Simulation summary

gas-phase abstraction Cu(iPr-amd) + H → Cu(CH3CH(CH3)NC(CH3)NC(CH3)CH3) + H2, iPr-amd: N,N'-diisopropylacetamidinate
functional: ωB97X-D3(BJ)
entropy change of the reaction at 298 K and 1 bar: 12.7 J/(mol K)
ZPE contribution to the enthalpy of reaction: -7.2 kJ mol⁻¹

CrCp2 adsorbed on α-cristobalite SiO2(101) with 4.9 single silanols per nm², 0.61 intact molecules per nm²
functional: r²SCAN+rVV10
surface preparation energy (distortion to the adsorption geometry): 0.15 eV
deformation energy of the adsorbate: 0.03 eV
adsorbate-slab interaction energy, excluding deformation energies: -0.92 eV
nonlocal vdW term of the adsorption energy: -0.40 eV

HCl adsorbed on Ru/Si-terminated CsCl-type RuSi(110)
functional: RPBE//rev-vdW-DF2
remark: the same calculation in rev-vdW-DF2 missed its lab check
Ead (negative = bound): 0.18 eV

pseudomorphic Ti/TiC(100) with a clean substrate surface, 3 ML thick
functional: r²SCAN+rVV10
workfunction: 4.04 eV
nearest-neighbor distance from the first layer to substrate C: 2.10 Å
absolute Hirshfeld spin moment per atom of the top layer: 0.99 μ_B
first moment of the top layer's d-projected DOS relative to EF: 1.16 eV

a-InGaZnO4 (6.9 OH/nm²), surface Ga atom (bonded to 4 O, and to N of the adsorbate; 0.8 Å below the adsorbate-free surface's top heavy atom) beside reacted Sn(NMe2)4 (turned into C8H25N4Sn (with H from the slab, on Ga and O)), θ = 0.86 nm⁻²
functional: HSE06 ΔSCF on r²SCAN+rVV10 geometries
remark: its lab check passed, but had no case like this; one small patch, and a learned potential made the glass; the surface is metastable, as it has a lower form; its calibration, in a metal, may not carry over; other products may be lower
BE(Ga 2p3/2) relative to E_vac of the surface prior to adsorption (single-line experimental calibration): 1122.20 eV

a-Al2O3 (7.2 OH/nm²), C atom (in C12H33HfN4; bonded to 2 H, N and C; C-N 1.48 Å, C-C 1.52 Å) of reacted Hf(NEtMe)4 (turned into C12H33HfN4 (with H from the slab, on O)), θ = 0.45 nm⁻²
functional: PBEsol ΔSCF on r²SCAN+rVV10 geometries
remark: its lab check passed, but had no case like this; one small patch, and a learned potential made the glass; the surface is metastable, as it has a lower form; other products may be lower
BE(C 1s) relative to E_vac of the surface prior to adsorption (single-line experimental calibration): 291.20 eV

δ-ZnCl2(100), reaction Zn* + Cl* + HNMe2(g) → Zn(NMe2)* + HCl(g) at a top Zn atom (originally bonded to 4 Cl), 1.82 nm² cell
functional: RPBE//r²SCAN+rVV10
remark: not checked against measurements
reaction energy for uptake of the ligand: 1.01 eV

single F atom inserted into amorphous TiSi, avg. across cells
functional: r2SCAN
remark: not checked against measurements; a site's energy may be too low, if the glass itself settled; a most stable site has a host atom moved to another place, and a lower one may have been missed; a saddle's energy may be too low, if the glass itself settled; a learned potential made the glass
zero-point correction to the activation energy of diffusion: -0.03 eV

AlH3* -> AlH2* + H* on γ-TiAl(110) with Al termination
functional: harmonic transition-state theory on rev-vdW-DF2
remark: this method missed its lab check on barriers
log10 of the rate constant of the forward reaction in s⁻¹ at 200 °C: 12.5
log10 of the rate constant of the forward reaction in s⁻¹ at 300 °C: 12.5
log10 of the rate constant of the forward reaction in s⁻¹ at 400 °C: 12.5
log10(k_rev/s⁻¹) at 300 °C, per site at unit coverages: 9.0
log10 of the reactive sticking coefficient at 300 °C: 0.0

Si28B24N54C8H10 model of amorphous SiBCN with 8 at.% hydrogen, reaction Si-C + NH3 → Si-NH2 + H-C of one molecule with one Si-C bond, one typical bond, r = 1.82 Å, θ(Si–C–X) = 104°/111°/119°, nearest neighbors of attacked Si: 3 N and 1 C, of leaving C: 2 B and 2 Si
functional: PBE0-D3(BJ) on r²SCAN+rVV10 geometries
remark: the same calculation in r2SCAN+rVV10 missed its lab check on reaction energies; the glass is a bond-switching model; other bonds change too; this glass's gap and easiest reactions may be those of defects
ΔE_rxn (vs. free molecule + empty glass, negative = favourable): 6.10 eV

amorphous oxide with a metal composition of In:Ga:Zn = 3:1:2, Ga atom (bonded to 5 O; to 4 O without the defect; 3.86 Å from the defect) at interstitial H (charge -1; as a hydroxyl; nearest metals Ga at 2.4 Å, In at 2.6 Å, Zn at 2.7 Å, In at 2.7 Å and In at 2.9 Å)
functional: HSE06 on r²SCAN geometries
remark: such values missed their lab check; a learned potential made the glass; metals trap two of the electrons, and in HSE06 such forms are almost never as stable as charge +1; includes a lasting rearrangement of the glass
⁷¹Ga quadrupolar coupling constant C_Q: 10.7 MHz

F-doped rutile TiO2 with 4 F replacing O and 1 Ti vacancy per 8 formula units, zero-stress geometry in C2/m, lowest-energy atomic arrangement found, directions of the perfect rutile cell, taking a ≤ b
functional: PBEsol on r²SCAN+rVV10 geometries
remark: not checked against measurements
average a-axis dynamical effective charge of titanium: 5.79 e
average Z*bb(Ti): 5.79 e
average c-axis Born charge of titanium: 6.53 e
average a-axis dynamical effective charge of oxygen: -2.90 e
average Z*bb(O): -2.90 e
average c-axis Born charge of oxygen: -3.16 e